Calculated properties

| Compound | Space group | Case | Theory | Remark | Result | experiment |
|---|---|---|---|---|---|---|
| CuHfAs2 | R-3m | - | PBEsol | - | volume 18 Å³/atom | - |
| Ta2NbC3 | P4/nmm | - | HSE06 | - | bulk modulus 343 GPa | - |
| double perovskite Ba2ScSbO6 | - | biaxially strained by +2.25% in the (001) plane | r2SCAN | - | static permittivity 25 | unstrained Ba2ScSbO6 (tetragonal): static permittivity = 24.3 (at 1 MHz) |
| CaPbO2S | P4mm | - | rMS-RPBEl | - | energy of formation -1.4 eV/atom | - |
| Mg5SSe4 | I4/mmm | biaxially strained by -1.5% in the (001) plane | PET-OMat-S (machine-learned potential) | - | energy relative to the unstrained cell 3.976 meV/atom; mean in-plane stress, positive in tension -2.161 GPa | - |
| boron nitride | Fmm2 | [001]–[010] shear strain: +5.4% | DD-PBE0 | - | theoretical band gap 5.5 eV | unstrained BN (phase not stated): band gap = 6.0 eV (indirect) |
| Zr3Ta3SiAs2 | P-62m | - | MS-PBEl | doubtful: it includes the strain energy of another functional's geometry | energy of formation -0.7 eV/atom | - |
| LaPb2 | I41/amd | - | GAM | - | lowest optical phonon at the zone centre (negative if imaginary) -28.54 cm⁻¹ | - |
| YSc2InN4 | Pmmm | - | PBEsol | - | lowest optical phonon at the zone centre (negative if imaginary) 102.7 cm⁻¹ | - |
| NbPt2S2Se4 | P3m1 | - | r²SCAN+rVV10 | - | lowest optical phonon at the zone centre (negative if imaginary) 23.93 cm⁻¹ | - |
| Sc2In2GaN5 | R-3m | - | HSE06 | - | theoretical band gap 2.8 eV | - |
| Hg4MgS5 | R-3m | - | N12 | doubtful | density of states within about 0.2 eV of the Fermi level 0.369 states/eV per atom | - |